First-principles data

PBEsol predicts that ZrTiSi2Ge2 (P2) has an electronic density of states near the Fermi level (within about 0.4 eV) of 0.351 states/eV per atom.
PW91 gives Al8C3Si3 (No. 1) an electronic density of states near the Fermi level (within about 0.4 eV) of 0.208 states/eV per atom.
r2SCAN gives dyscrasite (Ag3Sb) (No. 25) an electronic density of states near the Fermi level (within about 0.4 eV) of 0.255 states/eV per atom.
PBEsol predicts that Hf substituting for Zr in CoZrP2 (P4/nmm) (12.5% Hf) has an electronic density of states near the Fermi level (within about 0.4 eV) of 0.626 states/eV per atom.
r2SCAN gives ZrHfCN (No. 156) an electronic density of states near the Fermi level (within about 0.4 eV) of 0.290 states/eV per atom.
AM05 predicts that Ni3CoSi4 (No. 6) has an electronic density of states near the Fermi level (within about 0.4 eV) of 0.289 states/eV per atom.
rSCAN predicts that a neutral silicon vacancy defect (next to 3 Mo, 5 Si and 2 W) in ordered W0.5Mo0.5Si2 (No. 11) (24-atom simulation cell) has an electronic density of states near the Fermi level (within about 0.4 eV) of 0.368 states/eV per atom.
PW91 predicts that a neutral yttrium vacancy defect in NaCl-type yttrium bismuthide (32-atom simulation cell) has an electronic density of states near the Fermi level (within about 0.4 eV) of 0.293 states/eV per atom.
PBEsol gives a barium atom occupying a cesium lattice site in AgCsF3 (No. 140) (1/6 substitution) an electronic density of states near the Fermi level (within about 0.4 eV) of 0.282 states/eV per atom.
r2SCAN predicts that a lead atom occupying an aluminum lattice site in AlTi3C (No. 221) (14.3% Pb doping) has an electronic density of states near the Fermi level (within about 0.4 eV) of 0.699 states/eV per atom.
rev-vdW-DF2 predicts that MoTiN2 (No. 164) ((0001) biaxial strain, ε∥ = +0.5%) has an electronic density of states near the Fermi level (within about 0.4 eV) of 0.380 states/eV per atom.
PBE predicts that ordered Hf0.875Zr0.125C (No. 123) has an electronic density of states near the Fermi level (within about 0.4 eV) of 0.145 states/eV per atom.
PBEsol predicts that Co7Zr4Si6 (No. 229) (remark: doubtful) has an electronic density of states near the Fermi level (within about 0.4 eV) of 0.387 states/eV per atom.
PBE predicts that nickel diselenide (No. 205) has an electronic density of states near the Fermi level (within about 0.4 eV) of 0.596 states/eV per atom.
PBE gives a neutral ruthenium vacancy defect (next to 1 Nb, 8 Ru and 3 Ta) in ordered Ta0.5Nb0.5Ru3 (No. 12) (32-atom simulation cell) an electronic density of states near the Fermi level (within about 0.4 eV) of 1.057 states/eV per atom.
WC predicts that Sn3ZrTe8 (No. 166) has an electronic density of states near the Fermi level (within about 0.4 eV) of 0.618 states/eV per atom.